Computed values

## 4H-SiC, substitutional rhenium on the silicon site (Re_{Si}), 4H polytype, charge +2, spin 1/2, on the quasi-cubic site of Si, about C1 symmetry, nucleus: Si with 4 C at 1.87 to 1.92 Å, 3.17 Å from the atom with the most spin
PBEsol on HSE06 geometries results
remark: the isotropic part lacks core polarization
isotropic hyperfine constant a(²⁹Si): -47.7 MHz
²⁹Si anisotropic HFCC A_aniso (A∥ = A_iso + 2A_aniso): -5.32 MHz

## diamond cubic Si [Fd-3m, #227], sulfur-platinum pair (S_{Si}–Pt_{Si}), charge 0, spin 1, about C3v symmetry, nucleus: Si with 4 Si at 2.35 to 2.36 Å, 5.81 Å from the atom with the most spin, mean of 3 alike
r2SCAN on HSE06 geometries results
remark: the ground state is unsure; sensitive to the k-mesh; the isotropic part lacks core polarization
isotropic hyperfine constant a(²⁹Si): -7.63 MHz
²⁹Si anisotropic HFCC A_aniso (A∥ = A_iso + 2A_aniso): -0.47 MHz